{"formula": "In4CuPd2 (10-11)", "sg": "R-3m", "case": "t_film = 10.9 Å", "xc": "r²SCAN", "mean nearest-neighbor separation [Å]": 2.653, "slab thickness d between the centres of the outermost atoms [Å]": 9.069, "minimum interatomic distance [Å]": 2.559}